First-principles data

RPBE//rev-vdW-DF2 predicts that loss of H from cyclo[C(C(C)(CH₃))CHCHC(CH)CHCH]* to the surface, giving cyclo[C(C(C)(CH₃))CHCHC(C)CHCH]* + H*, on Ru(101̄1) (remark: not checked against measurements) has a reaction energy relative to isolated adsorbed species, without coadsorbate interactions of -0.15 eV.
r²SCAN+rVV10//rev-vdW-DF2 predicts that breakdown of Al(CH₃)₂Br already adsorbed on molybdenum (111) into Al(CH₃)Br* and CH₃* (remark: this method puts whole depositions too far uphill) has a reaction energy relative to isolated adsorbed species, without coadsorbate interactions of 0.04 eV.